compound & space group & functional & remark & calculated electronic band gap [eV] \\
\hline
K₂NaYb₃S₆ & C2/m, No. 12 & LDA & 4f levels left out & 2.21 \\